formula	space group	functional	result
HfIr4Zn2Ga	P4/mmm	r²SCAN	electrons per atom (filled shells, Ga 4s) 1.2; band centre from the Fermi level (filled shells, Ga 4s) -8.03 eV; electrons per atom (filled shells, Ga 4p) 2.6; band centre from the Fermi level (filled shells, Ga 4p) -4.63 eV
Zr5SiBi3	P63/mcm	r²SCAN	electrons per atom (filled shells, Bi 6p) 3.5; band centre from the Fermi level (filled shells, Bi 6p) -3.90 eV
CsNpI4	C2/c	r2SCAN+U	electrons per atom (filled shells, Cs 5p) 6.0; band centre from the valence band top (filled shells, Cs 5p) -7.90 eV; electrons per atom (filled shells, Np 6d) 1.8; electrons per atom (filled shells, Np 5f) 4.2; band centre from the valence band top (filled shells, Np 5f) -0.67 eV; electrons per atom (filled shells, I 5p) 5.4
Ca2Au4ZnSn3	P-4m2	r²SCAN	electrons per atom (filled shells, Au 5d) 9.7; band centre from the Fermi level (filled shells, Au 5d) -5.06 eV; electrons per atom (filled shells, Zn 3d) 10; band centre from the Fermi level (filled shells, Zn 3d) -7.50 eV; electrons per atom (filled shells, Sn 5s) 1.6; band centre from the Fermi level (filled shells, Sn 5s) -7.70 eV
La2MgZn4Al3	P-4m2	r²SCAN	electrons per atom (filled shells, Al 3p) 2.9; band centre from the Fermi level (filled shells, Al 3p) -2.27 eV
CaZrRuO6	P-31c	r²SCAN	electrons per atom (filled shells, Zr 4d) 1.7; band centre from the Fermi level (filled shells, Zr 4d) -3.70 eV; electrons per atom (filled shells, Ru 4d) 5.4; band centre from the Fermi level (filled shells, Ru 4d) -4.89 eV; electrons per atom (filled shells, O 2p) 4.9; band centre from the Fermi level (filled shells, O 2p) -2.79 eV
La2MgSn	P4/mmm	r²SCAN	electrons per atom (filled shells, Sn 5p) 3.0; band centre from the Fermi level (filled shells, Sn 5p) -1.85 eV
Tl2NpTe2O8	P-1	r2SCAN+U	electrons per atom (filled shells, Np 5f) 3.6; band centre from the valence band top (filled shells, Np 5f) -1.85 eV; electrons per atom (filled shells, Te 5s) 1.3; band centre from the valence band top (filled shells, Te 5s) -8.25 eV; electrons per atom (filled shells, Te 5p) 1.9; band centre from the valence band top (filled shells, Te 5p) -4.05 eV
La6Ag2AuC	P21/c	r²SCAN	electrons per atom (filled shells, Au 5d) 9.5; band centre from the Fermi level (filled shells, Au 5d) -5.21 eV; electrons per atom (filled shells, C 2p) 3.1; band centre from the Fermi level (filled shells, C 2p) -1.96 eV
CeMgPN	R-3m	r²SCAN	electrons per atom (filled shells, N 2p) 3.8; band centre from the valence band top (filled shells, N 2p) -1.75 eV
Y4SiSe2	Cmcm	r2SCAN+rVV10	electrons per atom (filled shells, Y 4d) 2.1; band centre from the Fermi level (filled shells, Y 4d) -2.57 eV; electrons per atom (filled shells, Si 3p) 3.2; band centre from the Fermi level (filled shells, Si 3p) -2.17 eV; electrons per atom (filled shells, Se 4p) 4.5; band centre from the Fermi level (filled shells, Se 4p) -4.99 eV
La2AuInTe5	Cmc21	r2SCAN+rVV10	electrons per atom (filled shells, La 5d) 1.9; electrons per atom (filled shells, La 4f) 0.2; band centre from the valence band top (filled shells, La 4f) -1.50 eV; electrons per atom (filled shells, Au 5d) 9.7; band centre from the valence band top (filled shells, Au 5d) -4.37 eV; electrons per atom (filled shells, In 5s) 1.1
eulytine (Bi4Si3O12)	-	r²SCAN	electrons per atom (filled shells, Bi 6s) 1.8; band centre from the valence band top (filled shells, Bi 6s) -7.86 eV; electrons per atom (filled shells, Bi 6p) 1.3; band centre from the valence band top (filled shells, Bi 6p) -3.88 eV; electrons per atom (filled shells, Si 3p) 0.9; band centre from the valence band top (filled shells, Si 3p) -4.21 eV
LaPd2PtSi	I4mm	r²SCAN	electrons per atom (filled shells, La 5d) 2.0; band centre from the Fermi level (filled shells, La 5d) -3.19 eV; electrons per atom (filled shells, La 4f) 0.2; band centre from the Fermi level (filled shells, La 4f) -2.52 eV; electrons per atom (filled shells, Pd 4d) 9.3; band centre from the Fermi level (filled shells, Pd 4d) -3.53 eV
Na3LiWO5	P-1	r²SCAN	electrons per atom (filled shells, W 5d) 3.1; band centre from the valence band top (filled shells, W 5d) -3.97 eV; electrons per atom (filled shells, O 2p) 5.1; band centre from the valence band top (filled shells, O 2p) -1.90 eV
C30H34N8O8	P-1	r2SCAN+rVV10	electrons per atom (filled shells, C 2p) 2.7; band centre from the valence band top (filled shells, C 2p) -4.87 eV; electrons per atom (filled shells, H 1s) 0.6; band centre from the valence band top (filled shells, H 1s) -5.77 eV; electrons per atom (filled shells, O 2p) 4.8; band centre from the valence band top (filled shells, O 2p) -3.44 eV
C16H11Cl2CuN3O2	P-1	r2SCAN+rVV10	electrons per atom (filled shells, Cu 3d) 9.3; band centre from the valence band top (filled shells, Cu 3d) -2.10 eV; electrons per atom (filled shells, C 2p) 2.7; band centre from the valence band top (filled shells, C 2p) -5.30 eV; electrons per atom (filled shells, O 2p) 4.4; band centre from the valence band top (filled shells, O 2p) -4.39 eV
Ca2InGaTe5	Cmc21	r2SCAN+rVV10	electrons per atom (filled shells, In 5s) 1.1; band centre from the valence band top (filled shells, In 5s) -5.71 eV; electrons per atom (filled shells, In 5p) 1.7; electrons per atom (filled shells, Ga 4s) 1.2; band centre from the valence band top (filled shells, Ga 4s) -6.93 eV; electrons per atom (filled shells, Ga 4p) 1.9
Sr8In2Si	Immm	r²SCAN	electrons per atom (filled shells, In 5s) 1.6; band centre from the Fermi level (filled shells, In 5s) -5.05 eV; electrons per atom (filled shells, In 5p) 3.8; band centre from the Fermi level (filled shells, In 5p) -0.95 eV; electrons per atom (filled shells, Si 3p) 4.2; band centre from the Fermi level (filled shells, Si 3p) -1.70 eV
Zr3InN	P4/mbm	r²SCAN	electrons per atom (filled shells, N 2p) 4.1; band centre from the Fermi level (filled shells, N 2p) -4.97 eV
HfIrZnAl	F-43m	r²SCAN	electrons per atom (filled shells, Hf 5d) 3.5; band centre from the valence band top (filled shells, Hf 5d) -2.91 eV; electrons per atom (filled shells, Ir 5d) 8.1; band centre from the valence band top (filled shells, Ir 5d) -3.22 eV; electrons per atom (filled shells, Zn 3d) 9.9; band centre from the valence band top (filled shells, Zn 3d) -8.01 eV
Hf4Fe3Ni	Pmmm	r²SCAN	electrons per atom (filled shells, Hf 5d) 3.1; band centre from the Fermi level (filled shells, Hf 5d) -2.41 eV; electrons per atom (filled shells, Fe 3d) 6.9; band centre from the Fermi level (filled shells, Fe 3d) -1.57 eV; electrons per atom (filled shells, Ni 3d) 8.8; band centre from the Fermi level (filled shells, Ni 3d) -2.58 eV
HfZrZn17	R3m	r²SCAN	electrons per atom (filled shells, Hf 5d) 3.9; band centre from the Fermi level (filled shells, Hf 5d) -2.22 eV; electrons per atom (filled shells, Zr 4d) 3.9; band centre from the Fermi level (filled shells, Zr 4d) -2.02 eV; electrons per atom (filled shells, Zn 3d) 10; band centre from the Fermi level (filled shells, Zn 3d) -8.06 eV
tavorite-type Fe(SO4)F	C2/c	r2SCAN+U	electrons per atom (filled shells, Fe 3d) 5.6; band centre from the valence band top (filled shells, Fe 3d) -5.74 eV; electrons per atom (filled shells, S 3p) 1.2; band centre from the valence band top (filled shells, S 3p) -6.13 eV; electrons per atom (filled shells, O 2p) 4.9; band centre from the valence band top (filled shells, O 2p) -2.87 eV
Sr2IrAgC	P4/mmm	r²SCAN	electrons per atom (filled shells, Ir 5d) 8.0; band centre from the Fermi level (filled shells, Ir 5d) -2.55 eV; electrons per atom (filled shells, Ag 4d) 9.9; band centre from the Fermi level (filled shells, Ag 4d) -4.80 eV; electrons per atom (filled shells, C 2p) 3.6; band centre from the Fermi level (filled shells, C 2p) -3.19 eV
NbV2Pt8	C2/m	r²SCAN	electrons per atom (filled shells, Nb 4d) 4.1; band centre from the Fermi level (filled shells, Nb 4d) -3.54 eV; electrons per atom (filled shells, V 3d) 3.8; band centre from the Fermi level (filled shells, V 3d) -2.25 eV; electrons per atom (filled shells, Pt 5d) 8.9; band centre from the Fermi level (filled shells, Pt 5d) -3.84 eV
TlSrIO6	P-31c	r²SCAN	electrons per atom (filled shells, Tl 6s) 0.8; band centre from the valence band top (filled shells, Tl 6s) -5.35 eV; electrons per atom (filled shells, Tl 6p) 0.7; band centre from the valence band top (filled shells, Tl 6p) -3.12 eV; electrons per atom (filled shells, I 5p) 1.4; band centre from the valence band top (filled shells, I 5p) -5.67 eV
La2SiO4I2	P-1	r2SCAN+rVV10	electrons per atom (filled shells, O 2p) 4.9; band centre from the valence band top (filled shells, O 2p) -3.60 eV; electrons per atom (filled shells, I 5p) 5.3; band centre from the valence band top (filled shells, I 5p) -0.97 eV
NaCoH2BP2O9	P21/c	r2SCAN+U	electrons per atom (filled shells, P 3p) 1.1; band centre from the valence band top (filled shells, P 3p) -6.27 eV; electrons per atom (filled shells, O 2p) 5.0; band centre from the valence band top (filled shells, O 2p) -4.02 eV
Ba2MgZn3Al4	P-4m2	r²SCAN	electrons per atom (filled shells, Ba 5p) 6.0; band centre from the Fermi level (filled shells, Ba 5p) -13.25 eV; electrons per atom (filled shells, Zn 3d) 10; band centre from the Fermi level (filled shells, Zn 3d) -7.21 eV; electrons per atom (filled shells, Al 3p) 3.0; band centre from the Fermi level (filled shells, Al 3p) -1.94 eV
Yb4As2O	I4/mmm	r²SCAN	electrons per atom (filled shells, Yb 5d) 1.4; band centre from the Fermi level (filled shells, Yb 5d) -4.60 eV; electrons per atom (filled shells, Yb 4f) 13.8; band centre from the Fermi level (filled shells, Yb 4f) -0.36 eV; electrons per atom (filled shells, As 4s) 1.3; band centre from the Fermi level (filled shells, As 4s) -11.34 eV
Y3ScAu2	Pmc21	r²SCAN	electrons per atom (filled shells, Y 4d) 2.2; band centre from the Fermi level (filled shells, Y 4d) -1.73 eV; electrons per atom (filled shells, Sc 3d) 1.7; band centre from the Fermi level (filled shells, Sc 3d) -1.21 eV; electrons per atom (filled shells, Au 5d) 9.5; band centre from the Fermi level (filled shells, Au 5d) -5.12 eV